Computed values

Crystal	Case	Method	Final length of the Si-O bond formed in the reaction [Å]
OH-terminated α-cristobalite SiO2(101) with 4.9 OH nm⁻² as single silanols	reaction OH* + AcOH → OAc* + H2O (surface group's replacement), slab area 1.63 nm² per cell	r2SCAN+rVV10	1.66